Calculated properties

With DFT (PBEsol), we obtain for Ca substituting for K (Ca_K) (11-fold site) in potassium arsenide (P63/mmc, no. 194) (5.56% Ca substitution) (remark: doubtful: the moment doesn't fit the electron count, so bands are partly filled on this k-mesh) a calculated E_LUMO − E_HOMO of 0.000 eV.

With MS2, we obtain for a (11-20)-oriented surface of Pb1 S1 Se1 Zn1 (P3m1, no. 156) (slab thickness = 7.9 Å) (remark: doubtful: the cells may differ in a second way, such as a distortion that only some of them made, so their differences needn't come from the stated change) an ionization potential of 5.5 eV.

Calculations on a two-dimensional crystal of boron arsenide (Fmm2, no. 42) (2-layer stack) with DFT (r2SCAN) (remark: doubtful: the cell's symmetry or starting geometry may have kept it from a lower structure) yield a conduction band minimum below the vacuum level of 4.3 eV.

With DFT (PBE), we obtain for Sb substituting for Ge (Sb_Ge) in C1 Ge1 Sn2 (P3m1, no. 156) (1 of 9 replaced) a substitution energy E_sub of 0.6 eV.

Calculations on the (001) surface of HfSnO4 (P2/c) (7.9 Å film) with DFT (PBE) yield a conduction band minimum below the vacuum level of 3.8 eV.

With r²SCAN+D4, we obtain for a two-dimensional crystal of Bi1 In1 Se2 Te1 (R3m, no. 160) (3-layer stack) a calculated lowest direct bandgap of 0.509 eV.

With r²SCAN+D3(BJ), we obtain for In2PAs (P3m1) a calculated largest spacing between adjacent energy levels near the Fermi level of 0.279 eV and a calculated E_LUMO − E_HOMO of 0.279 eV.

With MACE-MPA-0 (machine-learned potential), we obtain for O1 Pa1 S1 (F-43m, no. 216) an average volume per atom of 18 Å³ per atom.

With DFT-LDA, we obtain for Cl6 Cr1 Ti1 (C2, no. 5) a calculated band-gap energy of 0.0 eV.

Calculations on a neutral Hf vacancy defect (Vac_Hf) (site 1 of 3) in Hf3 O8 Zr1 (P1, no. 1) (supercell size: 24 atoms) with MS2 yield a calculated largest spacing between adjacent energy levels near the Fermi level of 2.881 eV and a calculated E_LUMO − E_HOMO of 0.000 eV.

With rVV10, we obtain for a sheet of SnO (Pnma) (2 layers) a conduction band minimum below the vacuum level of 3.2 eV. When SnO (P4/nmm) is measured, the electron affinity is 3.8 eV (printed film about 4 nm thick, UPS).

With DFT (PBE), we obtain for C1 Ge1 Si2 (P-4m2, no. 115) a density of states N(E) averaged over approximately EF ± 0.4 eV of 0.208 states/eV per atom.